Computed values

At the MACE-MPA-0 (machine-learned potential) level, SrPbO2 [P4/mmm] shows a B0 of 85 GPa.

According to PET-OMat-S (machine-learned potential), VCo4Ni3Si4 [Pm] has a B0 of 201 GPa.

Experiment gives BiVO4 (C2/c) a bulk modulus of 150 GPa. According to MACE-MPA-0 (machine-learned potential), BiVO4 [P2/m] (remark: doubtful: it relaxed to a cell whose proportions differ from the given one's by over 8%) has a B0 of 164 GPa.

As measured, CoF2 (P42/mnm) has a bulk modulus of 102 GPa. At the PET-OMat-S (machine-learned potential) level, CoF2 [P42/mnm] shows a B0 of 97 GPa.

According to GGA-PBEsol, ScNbO4 [P2_1] (keeping the YNbO4 lattice) has a B0 of 104 GPa.

According to MACE-MPA-0 (machine-learned potential), MoSnSe4 [Imma] has a B0 of 26 GPa.

According to vdW-DF-cx, Cs3NbO8 [I-42m] has a B0 of 32 GPa.

At the MACE-MPA-0 (machine-learned potential) level, MgZnO2 [P3m1] shows a B0 of 126 GPa.

According to MACE-MPA-0 (machine-learned potential), ZnTiCo6C2 [P4/mmm] has a B0 of 212 GPa.

In the lab, Ni (Fm-3m) shows a bulk modulus of 183 GPa (polycrystal, 293 K). According to EAM (force field), Ni has a B0 of 181 GPa.

According to MACE-MPA-0 (machine-learned potential), Zn2LaSbO6 [R-3] has a B0 of 127 GPa.

According to SevenNet-l3i5 (machine-learned potential), ZrAgSiAs [P4/nmm] has a B0 of 109 GPa.

According to LDA, Ga3AlP3Sb [Pmm2] has a B0 of 79 GPa.

According to SevenNet-l3i5 (machine-learned potential), LiPd [R-3m] has a B0 of 80 GPa.

At the rev-vdW-DF2 level, WO2 [R3m] shows a B0 of 109 GPa.

Experimentally, ZrN (Fm-3m) has a bulk modulus of 248 GPa. At the r²SCAN level, cubic ZrN shows a B0 of 264 GPa.

At the PET-OMAD-S (machine-learned potential) level, InB7P5As3 [Cm] shows a B0 of 129 GPa.

At the PET-OMat-S (machine-learned potential) level, Ni6CSi2 [P-62m] shows a B0 of 218 GPa.

According to MACE-MPA-0 (machine-learned potential), Cu2PtNi [R3m] has a B0 of 177 GPa.

At the PET-MAD-S 1.6 (machine-learned potential) level, BAlSbAs [Cm] shows a B0 of 73 GPa.

According to PET-OMAD-S (machine-learned potential), Ga6As [R-3m] has a B0 of 44 GPa.

According to PET-OMat-S (machine-learned potential), ZrTi2Mo2N5 [C2/m] has a B0 of 263 GPa.

According to GGA-PBE, In2GaPSb2 [P3m1] (keeping the In2GaAsSb2 lattice) has a B0 of 37 GPa.

In experiments on SrSi2 (SrSi2 type, P4332), the bulk modulus is 50.3 GPa. At the GGA-PBE level, β-SrSi2 shows a B0 of 55 GPa.